{"compound": "amorphous In-Zn-O with In:Zn = 2:1", "system": "In atom (bonded to 5 O; to 6 O without the defect; 2.99 Å from the defect) at an O vacancy (charge +2; the missing O was bonded to 2 In and 1 Zn; nearest metals In at 2.1 Å, Zn at 2.4 Å, In at 3.0 Å, Zn at 3.0 Å and In at 3.2 Å)", "method": "LAK on r²SCAN geometries", "remark": "such values missed their lab check, which had only other elements; a learned potential made the glass; includes a lasting rearrangement of the glass", "quadrupole coupling C_Q of ¹¹⁵In [MHz]": -164}
{"compound": "amorphous 3:2:1 indium-gallium-zinc oxide", "system": "In atom (bonded to 5 O at 2.10 to 2.31 Å), undefected host, quenched structure no. 5", "method": "r²SCAN with semicore states", "remark": "such values missed their lab check, which had only other elements; a learned potential made the glass", "quadrupole coupling C_Q of ¹¹⁵In [MHz]": -188}
{"compound": "amorphous 3:1:1 indium-gallium-zinc oxide", "system": "In atom (bonded to 6 O at 2.08 to 2.35 Å), undefected host, quenched structure no. 7", "method": "LAK on r²SCAN geometries", "remark": "such values missed their lab check, which had only other elements; a learned potential made the glass", "quadrupole coupling C_Q of ¹¹⁵In [MHz]": 143}
{"compound": "amorphous In2O3 (a-In2O3)", "system": "In atom (bonded to 5 O; to 4 O without the defect; 2.64 Å from the defect) at interstitial H (charge +1; as a hydroxyl; nearest metals In at 2.6 Å, In at 2.7 Å, In at 3.1 Å, In at 3.3 Å and In at 3.4 Å)", "method": "DFT-r2SCAN", "remark": "such values missed their lab check, which had only other elements; a learned potential made the glass; includes a lasting rearrangement of the glass", "quadrupole coupling C_Q of ¹¹⁵In [MHz]": -263, "field-gradient asymmetry η": 0.57}
{"compound": "amorphous 10:1:1 indium-gallium-zinc oxide", "system": "In atom (bonded to 6 O at 2.05 to 2.40 Å), undefected host, quenched structure no. 7", "method": "r²SCAN with semicore states", "remark": "such values missed their lab check, which had only other elements; a learned potential made the glass", "quadrupole coupling C_Q of ¹¹⁵In [MHz]": -389}
{"compound": "amorphous In-Zn-O with In:Zn = 5:1", "system": "In atom (bonded to 6 O; to 7 O without the defect; 2.91 Å from the defect) at interstitial H (charge +1; as a hydroxyl; nearest metals Zn at 2.5 Å, In at 2.6 Å, In at 2.7 Å, In at 2.9 Å and In at 3.1 Å)", "method": "DFT-r2SCAN", "remark": "such values missed their lab check, which had only other elements; a learned potential made the glass; the sign means little, as η is near 1", "quadrupole coupling C_Q of ¹¹⁵In [MHz]": -244, "field-gradient asymmetry η": 0.96}
{"compound": "amorphous In-Ga oxide (In:Ga = 2:1)", "system": "In atom (bonded to 7 O at 2.11 to 2.46 Å), defect-free, quenched sample 5", "method": "LAK on r²SCAN geometries", "remark": "such values missed their lab check, which had only other elements; a learned potential made the glass", "quadrupole coupling C_Q of ¹¹⁵In [MHz]": 122}
{"compound": "amorphous 1:2:1 indium-gallium-zinc oxide", "system": "In atom (bonded to 4 O; 3.86 Å from the defect) at an O vacancy (charge 0; the missing O was bonded to 1 In and 2 Ga; nearest metals Ga at 1.5 Å, Ga at 1.8 Å, In at 2.9 Å, In at 2.9 Å and Zn at 3.2 Å)", "method": "HSE06 on r²SCAN geometries", "remark": "such values missed their lab check, which had only other elements; a learned potential made the glass", "quadrupole coupling C_Q of ¹¹⁵In [MHz]": 205}